Ta3W2Mo [P3m1], (11-20) facet, film 6.8 angstroms in thickness
functional: PET-OMat-S (machine-learned potential)
surface energy σ: 2.69 J m⁻²